ordered Ni2Ge0.5Si0.5(100) surface [Pmn21, #31], d_slab = 3.7 Å | DFT-PBEsol | calculated electronic band gap 0.0 eV
D022-TiGa3 [I4/mmm], (100) surface, 5.7 Å film | SCAN | calculated electronic band gap 0.0 eV [expt.: bulk TiGa3 (tetragonal, I4/mmm): band gap = 0 eV (a metal, no gap)]
ordered NbS0.5Te1.5, free-standing 2D crystal | DFT-PBEsol | calculated electronic band gap 0.0 eV
cubic AlAs | HSE06@PBE | calculated electronic band gap 2.1 eV [expt.: band gap = 2.23 eV]
ThBiSe [P4/nmm, #129] | r2SCAN+rVV10 | calculated electronic band gap 0.0 eV
Ru3Ga [P63/mmc, #194] | DFT (LDA) | calculated electronic band gap 0.0 eV
ordered CdAl1.5Ga0.5Se4 [C2, #5] | DFT-HSE06 | calculated electronic band gap 2.8 eV
CdAs [Pbca], (010) surface, 7.8 Å film | DFT-HSE06 | calculated electronic band gap 1.3 eV
ordered Hg0.4Zn0.6S(11-20) surface [R3m, #160], d_slab = 7.8 Å | DFT-r2SCAN | calculated electronic band gap 1.8 eV
SrAl4 [I4/mmm] | DFT (LDA) | calculated electronic band gap 0.0 eV
tetragonal ZrO2(100) surface, d_slab = 9.1 Å | DFT-PBE | calculated electronic band gap 2.9 eV [expt.: bulk ZrO2 (tetragonal, P42/nmc): band gap = 5.8 eV]
Pb3S2Se(100) surface [Imm2, #44], d_slab = 8.6 Å | HSE06@PBE | calculated electronic band gap 1.8 eV